Calculated properties

Calculations on the Mg-Y-Cu compound MgYCu2 (space group Fm-3m, No. 225) (at the lattice parameters of MgScCu2) with revTPSS yield a density of electronic states g(E) within roughly 0.2 eV on either side of the Fermi level of 0.760 states/eV per atom and a Fermi-surface average of v_F of 4.589 10⁵ m/s.
With HSE06, we obtain for the Nb-Al-Sn compound Nb6AlSn (space group Pm-3, No. 200) a density of electronic states g(E) within roughly 0.2 eV on either side of the Fermi level of 1.030 states/eV per atom.
Calculations on molybdenum iridium silicide (Mo2IrSi3) (space group P4/mmm, No. 123) (+2% equibiaxial strain in (110)) with PBEsol yield a density of electronic states g(E) within roughly 0.2 eV on either side of the Fermi level of 0.642 states/eV per atom, an E_strain of 10.64 meV per atom and a mean in-plane stress (negative in compression) of 5.923 GPa.
Calculations on MgY3O (space group Pm-3m) (on the lattice of MgSc3O) with r²SCAN yield a density of electronic states g(E) within roughly 0.2 eV on either side of the Fermi level of 0.507 states/eV per atom.
Calculations on AlCd4InSi2Sr2 (space group C2, No. 5) with r2SCAN+SOC yield a density of electronic states g(E) within roughly 0.2 eV on either side of the Fermi level of 0.215 states/eV per atom.
With MS-B86bl, we obtain for Y3GaSe2 (space group Immm) (+1% biaxial strain in the (001) plane) a density of electronic states g(E) within roughly 0.2 eV on either side of the Fermi level of 0.223 states/eV per atom.
With LDA, we obtain for 1T-SiTe2 (space group P-3m1) (+2% uniaxial strain along [11-20], other dimensions held) (remark: doubtful) a density of electronic states g(E) within roughly 0.2 eV on either side of the Fermi level of 0.494 states/eV per atom.
Calculations on YNiSb (space group P63/mmc) (on the lattice of YNiAs) with TPSS yield a density of electronic states g(E) within roughly 0.2 eV on either side of the Fermi level of 0.447 states/eV per atom and a max. atomic spin moment m_s of 0.000 Bohr magnetons.
Calculations on the Ba-La-Pd compound BaLa3Pd (space group Pm-3m, No. 221) with PBEsol yield a density of electronic states g(E) within roughly 0.2 eV on either side of the Fermi level of 2.354 states/eV per atom, a polycrystalline shear modulus in the Voigt-Reuss-Hill approximation of 6.57 GPa, a polycrystalline Young's modulus (Hill) of 18.55 GPa, a C11 of 48.23 GPa, a C12 of 27.98 GPa and a C44 of 4.89 GPa.
Calculations on Ti6GeSi (space group P-6m2) with PBEsol yield a density of electronic states g(E) within roughly 0.2 eV on either side of the Fermi level of 0.854 states/eV per atom.
With vdW-DF3-opt2, we obtain for Al2LaSi2 (space group I4/mmm, No. 139) a density of electronic states g(E) within roughly 0.2 eV on either side of the Fermi level of 0.537 states/eV per atom.
Calculations on ZrPb2 (space group Cmcm) with LDA (VWN) yield a density of electronic states g(E) within roughly 0.2 eV on either side of the Fermi level of 0.393 states/eV per atom.